GGA-PBE gives GaAlS3 in Cc a mean nearest-neighbour (NN) distance of sulfur for a coordination number of 2 of 2.290 angstrom.